First-principles data

Task: estimate the optB88-vdW//r²SCAN+rVV10 result for the reaction SiH2(NEt2)2 → SiH(NEt2)2* + H* (SiH2(NEt2)2 = bis(diethylamino)silane) at a full inhibitor layer of aniline (bound by aniline → C6H6N* + ½ H2; 2.7 per nm²), less one molecule per cell, on bare W(110) (1.48 nm² cell) (remark: not checked against measurements; an unconfirmed saddle).
Answer: transition-state energy relative to the separated reactants -2.03 eV and shift of the transition-state energy by the inhibitor, inhibited less uninhibited surface, each at its best site 1.26 eV

Task: estimate the ωB97M-V//r²SCAN+rVV10 result for the reaction [C2H3O2]* + Hf(NO3)4 → NO3* + [C2H3O2]Hf(NO3)3* at a full inhibitor layer of acetic acid (bound by AcOH + OH* → C2H3O2* + H2O; 6.7 per nm²), less one molecule per cell, on a-HfO2 with a surface OH coverage of 6.7 per nm² (1.19 nm² supercell) (remark: not checked against measurements; from a constrained structure, not a true saddle; one patch of a glass that a learned potential made).
Answer: transition-state energy relative to the separated reactants -0.12 eV and activation barrier from the adsorbed state 1.58 eV

Task: estimate the optB88-vdW//r²SCAN+rVV10 result for the reaction [C2H5S]* + Ru(tmm)(CO)3 → [C2H5S]Ru(tmm)(CO)2* + CO (Ru(tmm)(CO)3 = tricarbonyl(trimethylenemethane)ruthenium) at a full inhibitor layer of diethyl sulfide (bound by Et2S → C2H5S* + C2H5*; 2.2 per nm²) on bare (100) face of TiN (1.78 nm² supercell) (remark: not checked against measurements; a higher saddle may lie on the way; an unconfirmed saddle).
Answer: transition-state energy relative to the separated reactants 0.66 eV and activation barrier from the adsorbed state 1.71 eV

Task: estimate the rev-vdW-DF2//r²SCAN+rVV10 result for the reaction CCTBA → Co2(CO)5(C6H10)* + CO* (CCTBA = dicobalt hexacarbonyl tert-butylacetylene) at a full inhibitor layer of aniline (bound by aniline → C6H6N* + ½ H2; 5.4 per nm²) on Cu(111) (clean surface) (1.48 nm² supercell) (remark: not checked against measurements; a structure isn't fully relaxed; a surface atom is drawn up, over an unknown barrier; from a constrained structure, not a true saddle; its electronic state is in doubt).
Answer: transition-state energy relative to the separated reactants 1.36 eV and activation barrier from the adsorbed state 1.95 eV

Task: estimate the rev-vdW-DF2//r²SCAN+rVV10 result for the reaction [C2H5S]* + Ru(tmm)(CO)3 → [C2H5S]Ru(tmm)(CO)2* + CO (Ru(tmm)(CO)3 = tricarbonyl(trimethylenemethane)ruthenium) at a full inhibitor layer of diethyl sulfide (bound by Et2S → C2H5S* + C2H5*; 2.5 per nm²) on bare Ru(0001) (1.57 nm² cell) (remark: not checked against measurements; an unconfirmed saddle).
Answer: transition-state energy relative to the separated reactants 0.71 eV and activation barrier from the adsorbed state 1.29 eV

Q: What does r²SCAN+rVV10 give for the reaction O-[C3H9Si]* + MoCl5 → O-MoCl4* + [C3H9Si]Cl at a full inhibitor layer of (dimethylamino)trimethylsilane (bound by SiMe3(NMe2) + H* → SiC3H9* + C2H7N; 2.5 per nm²) on OH-terminated α-cristobalite SiO2(101) (single silanols, 4.9 OH/nm²) (1.63 nm² supercell) (remark: not checked against measurements; a higher saddle may lie on the way)?
A: The transition-state energy relative to the separated reactants is 2.61 eV and the activation barrier from the adsorbed state is 3.09 eV.